Cu1 Ir1 Ru1, film, in (101) orientation,, slab thickness of about 10 Å / HSE06 hybrid DFT / work function Φ 4.64 eV
Cu1 Hf1 Ni2 (100) (I4/mmm, tetragonal), slab thickness = 3.8 Å / DFT (PBEsol) / work function Φ 4.11 eV
Ge2 Nb3 Si1 Ti3 (10-10) (P-62m, hexagonal), slab thickness = 5.9 Å / r2SCAN+SOC / work function Φ 3.93 eV
Ga2 Sr1 Zn1 (001) (Cmcm, orthorhombic), slab thickness = 6.7 Å / r2SCAN meta-GGA / work function Φ 2.50 eV
In2 Ta1 Ti3 (110) (P4/mmm, tetragonal), slab thickness = 9.3 Å / OFR2 / work function Φ 4.40 eV
Nb5 Ta4 Ti1 (110) (P4/mmm, tetragonal), slab thickness = 9.3 Å / r2SCAN+SOC / work function Φ 4.72 eV
Ba1 Pd1 Sr3 (100) (I4mm, tetragonal), slab thickness = 6.0 Å / DFT (PBEsol) / work function Φ 2.45 eV
Au1 Bi1, film, in (10-10) orientation,, slab thickness of about 12 Å / BEEF-vdW / work function Φ 4.18 eV
ZrTi5 (P-62m), (10-10) surface, 8.9 Å film / DFT-LDA / work function Φ 3.44 eV
Ca3Ag2Zn (P4/mmm), (110) surface, 7.7 Å film / DFT (PBEsol) / work function Φ 3.03 eV
Ru5 V4 Zr1 (110) (P4/mmm, tetragonal), slab thickness = 8.4 Å / r2SCAN+D3(BJ) / work function Φ 4.56 eV
InSn2 (I4/mmm), (001) surface, 7.4 Å film / LDA+SOC / work function Φ 4.24 eV